DFT results

SevenNet-l3i5 (machine-learned potential) gives PtAuO2 (P2/m) a lowest optical phonon at the zone centre (negative if imaginary) of 24.79 cm⁻¹.
DFT (PBEsol) gives Ba3Sb2P (P-62m) an energy of formation of -1.01 eV/atom.